Computed values

Fe diffusion via vacancies in TaC [Fm$\bar{3}$m] (on Ta's site, paired with a vacancy of Ta) was studied in RPBE on r2SCAN geometries (remark: the same calculation in r2SCAN missed its lab check), where its diffusion activation energy at constant vacancy concentration equals 4.20 eV. Cu migration by the vacancy mechanism in Ni2Al3 [P-3m1] (on Al's site, paired with a vacancy of Al) was studied in PBEsol on r2SCAN geometries (remark: the same calculation in r2SCAN missed its lab check), where its diffusion activation energy at constant vacancy concentration equals 1.01 eV. Within PBEsol on r2SCAN geometries, Ir migration by the vacancy mechanism in MoC [P-6m2] (on C's site, paired with a vacancy of C) (remark: the same calculation in r2SCAN missed its lab check; may not be converged with the cell's size; an upper bound) is found to have a diffusion activation energy at constant vacancy concentration of 1.92 eV. Within RPBE on r2SCAN geometries, Hf diffusion via vacancies in Mo$_{3}$Si [Pm$\bar{3}$n] (on Mo's site, paired with a vacancy of Mo) (remark: the same calculation in r2SCAN missed its lab check) is found to have a diffusion activation energy at constant vacancy concentration of 2.86 eV. Zr migration by the vacancy mechanism in Ta2N [P-31m] (on Ta's site, paired with a vacancy of Ta) was studied in PBEsol on r2SCAN geometries (remark: the same calculation in r2SCAN missed its lab check), where its diffusion activation energy at constant vacancy concentration equals 3.63 eV. Zr migration by the vacancy mechanism in OsAl [Pm-3m] (starting from Zr on Os's site and a vacancy of Os, whose lowest pair has Zr moved to Al's site) was studied in optB86b-vdW on r2SCAN geometries (remark: the same calculation in r2SCAN missed its lab check; an upper bound), where its diffusion activation energy at constant vacancy concentration equals 2.74 eV. Within r2SCAN, In diffusion via vacancies in WC [P$\bar{6}$m2] (on C's site, paired with a vacancy of C) (remark: this method missed its lab check; an upper bound) is found to have a diffusion activation energy at constant vacancy concentration of 2.85 eV. Ga migration by the vacancy mechanism in RuTi [Pm-3m] (on Ru's site, paired with a vacancy of Ru) was studied in RPBE on r2SCAN geometries (remark: the same calculation in r2SCAN missed its lab check; an upper bound), where its diffusion activation energy at constant vacancy concentration equals 3.83 eV. La migration by the vacancy mechanism in Mo2C [Pbcn] (on Mo's site, paired with a vacancy of Mo, axes a < c < b) was studied in r2SCAN (remark: this method missed its lab check), where its diffusion activation energy at constant vacancy concentration equals 1.78 eV. Fe diffusion via vacancies in TaN [P$\bar{6}$2m] (on Ta's site, paired with a vacancy of Ta) was studied in optB86b-vdW on r2SCAN geometries (remark: the same calculation in r2SCAN missed its lab check; may not be converged with the cell's size), where its diffusion activation energy at constant vacancy concentration equals 3.76 eV. Ta diffusion via vacancies in NbSi$_{2}$ [P6$_{2}$22] (on Nb's site, paired with a vacancy of Nb) was studied in r2SCAN (remark: this method missed its lab check; an upper bound), where its diffusion activation energy at constant vacancy concentration equals 5.04 eV. Re diffusion via vacancies in IrO$_{2}$ [P4$_{2}$/mnm] (on Ir's site, paired with a vacancy of Ir) was studied in PBEsol on r2SCAN geometries (remark: the same calculation in r2SCAN missed its lab check; a lower path may be missing), where its diffusion activation energy at constant vacancy concentration equals 3.92 eV.